crystal, system, functional, minimum Al–Si separation [Å], minimum Al–Co separation [Å], net atomic charge of the Al solute from Bader analysis [e], normal expansion relative to the clean grain boundary [Å]
aluminum substituting for Co at the Σ9 (221)[1-10] symmetric tilt grain boundary in fluorite CoSi2, 0.79 at/nm² of solute, r²SCAN, 2.42, 2.42, 1.98, 0.04